formula & case & theory & remark & apparent reaction barrier measured from the isolated neutral dangling bond and gaseous HCl [eV] \\
\hline
SiO$_2$ on fully strained Si$_{0.5}$Ge$_{0.5}$(001) (a$_∥$ = a_Si) & Si dangling bond (backed by two Si and one Ge, a model of the Pb1 centre) near the interface, 1.0 Å into the Si0.5Ge0.5 from interface 1, total charge 0, reaction: Si• + HCl → Si-Cl + H & LC-ωPBE & one path at one site in one model; a route with other bond changes is lower; not checked against measurements & 2.06 \\